Simulation summary

RuIr3 (space group Cmmm) by DFT-LDA (remark: doubtful: it includes the strain energy of another functional's geometry) → ΔE (vs. I4/mmm phase) 8.35 meV/atom